## cubic CuRuZrSc [F-43m, #216]
r2SCAN results
ΔHf: -0.45 eV/atom

## monoclinic InPS2Se2 [C2, #5]
r2SCAN results
ΔHf: -0.44 eV/atom

## aluminum antimonide
HSE06 results
remark: doubtful: it includes the strain energy of another functional's geometry
ΔHf: -0.29 eV/atom
observed: formation enthalpy = -50.4 kJ/mol (298 K)

## tetragonal PbBa4O5 [I4, #79]
SevenNet-l3i5 (machine-learned potential) results
ΔHf: -2.23 eV/atom

## trigonal Nb4CSb2P [P-3m1, #164]
PET-OMat-S (machine-learned potential) results
ΔHf: -0.42 eV/atom

## trigonal CuSrLiF6 [P312, #149]
mBEEF results
ΔHf: -2.90 eV/atom

## rhombohedral dimolybdenum carbide [R-3m, #166]
r²SCAN+rVV10 results
ΔHf: -0.11 eV/atom
observed: Mo2C (phase not stated): formation enthalpy = -10.9 kcal/mol (298 K)

## rhombohedral Ga2Zn2Pt2Al [R-3m, #166]
PBEsol results
ΔHf: -0.42 eV/atom